{"formula": "bare Ir(111)", "case": "reaction AlHMe2 → AlMe2* + H* (dissociative adsorption), 1.02 nm² cell", "xc": "r2SCAN+rVV10", "remark": "the saddle covers only a later part of the step; the saddle may be that of another motion", "Al-H distance at the transition state (a bond that the reaction breaks) [Å]": 2.00, "lower bound on the transition state's imaginary frequency [cm-1]": 106}